We ran r2SCAN+D3(BJ) on a nanosheet of GaInSeTe (two layers, turned 180°, Te over In) (remark: doubtful) and found that its ionization potential (IP) is 5.9 eV.